Computed values

Compound	Method	Closest Se separation at the diffusion saddle point (lowest-barrier hop) [Å]	Perpendicular height at the transition state for the most favourable hop, referenced to the clean surface's highest atom [Å]	Atoms-in-molecules (AIM) charge at the saddle point of the minimum-barrier hop [e]	abs(μ_spin) on the adatom (Hirshfeld, easiest-hop saddle) [μB]
single Pt adatom on 1L-WSe2	r²SCAN+rVV10	2.42	1.64	-0.10	0.00